Simulation summary

B2GP-PLYP-D3(BJ)//ωB97X-D3(BJ) predicts that the gas-phase dissociative ionization e⁻ + ZrCpCl3 → ZrCl3 + Cp⁺ + 2 e⁻ (remark: not checked against measurements) has a 0 K thermochemical threshold energy of 12.62 eV. transition-state theory on ωB97M-V//r²SCAN+rVV10 predicts that the reaction O-H* + HfCpCl3 → O-HfCl3* + CpH (HfCpCl3 = trichloro(cyclopentadienyl)hafnium) at a full inhibitor layer of acetic acid (bound by AcOH + OH* → C2H3O2* + H2O; 3.4 per nm²), less one molecule per cell, on amorphous SiO2 with 4.1 OH per nm² (1.45 nm² cell, gas at 10 Pa) (remark: not checked against measurements; one patch of a glass that a learned potential made; the slab has a lower form; with estimated vibrations) has a base-10 logarithm of the unimolecular rate constant from the adsorbed state in s⁻¹ at 250 °C of -3.2. PBE0-D3(BJ)//ωB97X-D3(BJ) predicts that gaseous ZrClBr3 (name: tribromochlorozirconium) (remark: not checked against measurements) has an adiabatic ionisation potential (AIP) of 10.26 eV, a vertical electron affinity of 1.30 eV, an adiabatic electron affinity of 1.73 eV and a vertical detachment energy of the anion of 2.20 eV. rev-vdW-DF2 on r²SCAN+rVV10 geometries predicts that Ag adatom (single atom) on defect-free freestanding graphene (remark: not checked against measurements) has a barrier to cross the sheet from its landing position of 10.77 eV. r2SCAN predicts that an O atom (bonded to 3 In and 1 Zn; 3.45 Å from the defect) at an O vacancy holding one H (charge +1; as H on metal; the missing O was bonded to 2 In and 2 Zn; nearest metals Zn at 2.0 Å, In at 2.1 Å, In at 2.4 Å, Zn at 2.6 Å and Zn at 3.1 Å) in amorphous 3:1:1 indium-gallium-zinc oxide (remark: such values missed their lab check; a learned potential made the glass) has a ¹⁷O NMR quadrupolar coupling parameter C_Q of 1.77 MHz and an EFG tensor asymmetry of 0.70. r2SCAN gives tantalum metal (Im-3m) (in tension along [111], other stresses relaxed) a deformation energy ΔE at 1% strain in tension of 1.1 meV/atom, a deformation energy ΔE at 2.5% strain in tension of 6.9 meV/atom, a deformation energy ΔE at 5% strain in tension of 26.9 meV/atom, a deformation energy ΔE at 7.5% strain in tension of 56.5 meV/atom and a deformation energy ΔE at 8.8% strain in tension of 72.7 meV/atom. LAK on r²SCAN geometries gives a Zn atom (bonded to 4 O; to 5 O without the defect; 3.38 Å from the defect) at interstitial H (charge -1; as H on metal; nearest metals Zn at 1.7 Å, In at 1.9 Å, Ga at 2.9 Å, Zn at 3.4 Å and Zn at 3.5 Å) in amorphous 1:1:2 indium-gallium-zinc oxide (remark: such values missed their lab check; a learned potential made the glass; usually not the lowest form at this charge) a nuclear quadrupole coupling constant C_Q of ⁶⁷Zn of -22.3 MHz. LAK on r²SCAN geometries gives an In atom (bonded to 6 O; 2.63 Å from the defect) at interstitial H (charge -1; as a hydroxyl; nearest metals In at 2.6 Å, In at 2.8 Å, In at 2.9 Å, Ga at 3.0 Å and In at 3.1 Å) in amorphous 2:2:1 indium-gallium-zinc oxide (remark: such values missed their lab check, which had only other elements; a learned potential made the glass; the structure isn't a minimum in HSE06; metals trap two of the electrons, and in HSE06 such forms are almost never as stable as charge +1; includes a lasting rearrangement of the glass) a ¹¹⁵In quadrupolar coupling constant C_Q of 225 MHz.